Calculated properties

We ran rev-vdW-DF2 on the band of the antisymmetric deformation of SiH3 bonded to Ge (2 modes per cell) at the reacting site after the step SiH4(g) → SiH3* + H* (at neighbouring atoms of two dimers in one row (bare Ge and bare Ge)) on clean Si(001)-2×1 (2.4 nm² cell) (remark: the product may have lower forms) and found that its harmonic wavenumber (intensity-weighted mean) is 905 cm-1.
We ran r2SCAN+rVV10 on a loss peak (mostly the symmetric C-H stretch of CH2 bonded to C and N) in the infrared difference spectrum (after less before, reacting groups only, field normal to the surface, 20 cm-1 line width) of the step O-H* + O-Hf(NEtMe)3* → (O)2Hf(NEtMe)2* + HNEtMe (earlier: Hf(NEtMe)4 binds at O-H and loses NEtMe as HNEtMe) on OH-terminated amorphous SiO2 (4.1 OH nm⁻²) (cell covering 1.5 square nanometres) (remark: such values missed their lab check in r2SCAN+rVV10; one small patch, and a learned potential made the glass; the product may have lower forms) and found that its harmonic wavenumber is 2938 cm-1.